DFT results

Crystal, Space group, Method, Result
NaPbCrF6, P-31c, r²SCAN+U, avg. Bader charge (Na) 0.90 e; avg. Bader charge (Pb) 1.67 e; avg. Bader charge (Cr) 2.05 e; avg. Bader charge (F) -0.77 e
RbTlGeI4, "I4mm, No. 107", r²SCAN+rVV10, avg. Bader charge (Rb) 0.85 e; avg. Bader charge (Tl) 0.67 e; avg. Bader charge (Ge) 0.73 e; avg. Bader charge (I) -0.56 e